Q: What does r²SCAN+U give for rhombohedral MnNi₂O₂₄P₆Ti₃ (R3)?
A: The average volume of nickel atoms by Bader partitioning is 10.3 Å3, the average volume of manganese atoms by Bader partitioning is 9.5 Å3, the average volume of titanium atoms by Bader partitioning is 6.8 Å3, the average volume of phosphorus atoms by Bader partitioning is 2.8 Å3 and the average volume of oxygen atoms by Bader partitioning is 15.1 Å3.